| Crystal | Case | Method | Remark | Result |
|---|---|---|---|---|
| Mo(100) slab with a single N-for-Mo substitution at 3.0 Å depth | N relaxes off the site | rev-vdW-DF2 | - | height of N above the clean surface's top atoms -4.33 Å; displacement of N from the lattice site 1.30 Å; distance from N to the nearest Mo 2.04 Å; Bader charge of N -1.30 e; largest displacement of a host atom 0.19 Å |
| subsurface interstitial N under the Si-terminated MnP-type RhSi(011) surface | axes b < a < c, 1.3 N atoms/nm², most stable site 2.15 to 4.3 Å deep | rev-vdW-DF2 | a whole plane shifted sideways, so it may depend on the slab's size | height of N above the clean surface's top atoms -4.23 Å; distance from N to the nearest Si 1.71 Å; distance from N to the nearest Rh 2.01 Å; Bader charge of N -1.31 e |